Compound & Space group & Case & Theory & Remark & Mean electron effective mass [electron masses] \\
\hline
TiHfMgO₅ & Amm2, orthorhombic & - & r²SCAN & doubtful & 3.07 \\
AlGaIn₂S₆ & P6̄m2, hexagonal & - & LDA & doubtful: the gap is so narrow that the bands may be inverted & 0.07 \\
CrO₃ & Ama2, orthorhombic & - & r2SCAN+D3(BJ) & doubtful & 6.61 \\
Sb₄SSe₃I₄ & Pm, monoclinic & - & PBE+D3(BJ) & - & 0.32 \\
Al₃GaIn₂N₆ & P3m1, trigonal & at 2.5 GPa & PBE & - & 0.18 \\
BiSb₃Se₃Te₃ & - & two-dimensional crystal & PBEsol & - & 0.10 \\
GeSiS4 & I-4 & - & LDA & - & 0.62 \\
Sn₃Cd₃Cu₂O₈ & C2, monoclinic & - & LDA & - & 0.51 \\
HgAl2S4 & I-4 & at 2 GPa & optB88-vdW & - & 0.25 \\
KYSi2O6 & I-42m & - & AM05 & - & 0.51 \\
Zn₂MgO₃ & Cmc2₁, orthorhombic & +3% biaxial strain in the (001) plane & PBE+D3(BJ) & - & 0.23 \\
SrCsCl₃ & Cmcm, orthorhombic & +1.5% biaxial strain in the (100) plane, other dimensions held & PBEsol+D3(BJ) & doubtful: it relaxed to a cell whose proportions differ from the given one's by over 8% & 0.69 \\
Tl6NbAsSe8 & P-43m & -2% biaxial strain in the (001) plane & PBE & - & 0.36 \\
GaScB₂N₄ & P4̄2m, tetragonal & - & PBEsol & - & 1.12 \\
Ge₂As₂Te₅ & P3̄m1, trigonal & - & LDA & doubtful: the gap is so narrow that the bands may be inverted & 0.05 \\
Al2PAs & P-4m2 & - & PBE & doubtful & 0.33 \\
ilmenite SnCdO₃ & - & -1.5% biaxial strain in the (0001) plane, other dimensions held & PBEsol+D3 & - & 0.16 \\
PdK₂F₄ & P4/mmm, tetragonal & - & TPSS & doubtful & 2.79 \\
Ga4B3P7 & Cm & +3% uniaxial strain along [001], other dimensions held & GLLB-SC & - & 0.33 \\
CuLiO & I4/mmm, tetragonal & +2.25% shear strain between [110] and [001] & PBEsol+D3(BJ) & - & 0.57 \\
Y2InGa3N6 & P31m & - & PBEsol & - & 0.16 \\
CdZn5S6 & R3m & +2% uniaxial strain along [0001], other dimensions held & PBEsol & - & 0.16 \\
Na₅RbS₆ & Amm2, orthorhombic & +1.5% biaxial strain in the (010) plane & PBEsol & - & 0.36 \\
Sc₂BiLuO₆ & P4/mmm, tetragonal & - & PBE & - & 0.30 \\